First-principles data

Cd5Te4Se [I-4] | a fit to the RPA's screening (on r²SCAN's bands) | inverse screening radius: 1.14 Å⁻¹
ZrBa4O6 [R-3c] | a fit to the RPA's screening (on r²SCAN's bands) | inverse screening radius: 1.36 Å⁻¹
zircon-type VScO4 | a fit to the RPA's screening (on r²SCAN's bands) | inverse screening radius: 1.42 Å⁻¹
tialite (TiAl2O5) | a fit to the RPA's screening (on r²SCAN's bands) | inverse screening radius: 1.41 Å⁻¹
HgK6Se4 [P6_3mc] | a fit to the RPA's screening (on r²SCAN's bands) | inverse screening radius: 1.13 Å⁻¹
ordered Mg0.125Zn0.875Se [F-43m] | a fit to the RPA's screening (on r²SCAN's bands) | inverse screening radius: 1.21 Å⁻¹
BeZn3S4 [R3m] | a fit to the RPA's screening (on r²SCAN's bands) | inverse screening radius: 1.30 Å⁻¹
CdYCsSe3 [Cmcm] | a fit to the RPA's screening (on r²SCAN's bands) | inverse screening radius: 1.20 Å⁻¹
ordered Cd0.5Zn0.5Se [P-4m2] | a fit to the RPA's screening (on r²SCAN's bands) | inverse screening radius: 1.20 Å⁻¹
AlCaLiF6 [P-31c] | a fit to the RPA's screening (on r²SCAN's bands) | inverse screening radius: 1.48 Å⁻¹
Nb3RbO8 [P2_1/m] | a fit to the RPA's screening (on r²SCAN's bands) | inverse screening radius: 1.33 Å⁻¹
ScSbS3 [P21/m] | a fit to the RPA's screening (on r²SCAN's bands) | inverse screening radius: 1.25 Å⁻¹
SnCdAg2Se2S2 [C2] | a fit to the RPA's screening (on r²SCAN's bands) | inverse screening radius: 1.20 Å⁻¹
IrSiTe [Pbca] | a fit to the RPA's screening (on r²SCAN's bands) | inverse screening radius: 1.37 Å⁻¹
WMg3O6 [P2_1/c] | a fit to the RPA's screening (on r²SCAN's bands) | inverse screening radius: 1.41 Å⁻¹
PbSe [Cmcm] | a fit to the RPA's screening (on r²SCAN's bands) | inverse screening radius: 1.19 Å⁻¹
wurtz-stannite CdAg2SiS4 | a fit to the RPA's screening (on r²SCAN's bands) | inverse screening radius: 1.28 Å⁻¹
CaO2H2-II | a fit to the RPA's screening (on r²SCAN's bands) | inverse screening radius: 1.42 Å⁻¹
ordered Mg0.25Cd0.75Te [P-43m] | a fit to the RPA's screening (on r²SCAN's bands) | inverse screening radius: 1.12 Å⁻¹
Cd2HgSe3 [Cc] | a fit to the RPA's screening (on r²SCAN's bands) | inverse screening radius: 1.16 Å⁻¹
BiO2 [C2/c] | a fit to the RPA's screening (on r²SCAN's bands) | inverse screening radius: 1.33 Å⁻¹
CdGeN2 [Pmc21] | a fit to the RPA's screening (on r²SCAN's bands) | inverse screening radius: 1.39 Å⁻¹
ZnBeGe2N4 [I-4] | a fit to the RPA's screening (on r²SCAN's bands) | inverse screening radius: 1.45 Å⁻¹
HgCdTe2 [P-4m2] | a fit to the RPA's screening (on r²SCAN's bands) | inverse screening radius: 1.12 Å⁻¹
CBrF3 [Cmc2_1] | a fit to the RPA's screening (on r²SCAN's bands) | inverse screening radius: 1.32 Å⁻¹
InSc3Na4Si8O24 [P2] | a fit to the RPA's screening (on r²SCAN's bands) | inverse screening radius: 1.41 Å⁻¹
double perovskite Ca3TeO6 | a fit to the RPA's screening (on r²SCAN's bands) | inverse screening radius: 1.44 Å⁻¹
scheelite-type WBaO4 [I4_1/a] | a fit to the RPA's screening (on r²SCAN's bands) | inverse screening radius: 1.36 Å⁻¹
Ba2SrAs2O8 [R-3m] | a fit to the RPA's screening (on r²SCAN's bands) | inverse screening radius: 1.40 Å⁻¹
Ca2PN3 [Cmce] | a fit to the RPA's screening (on r²SCAN's bands) | inverse screening radius: 1.42 Å⁻¹
Al2SiTe [P-4m2] | a fit to the RPA's screening (on r²SCAN's bands) | inverse screening radius: 1.15 Å⁻¹
SmNaGeO4 [Pnma] | a fit to the RPA's screening (on r²SCAN's bands) | inverse screening radius: 1.33 Å⁻¹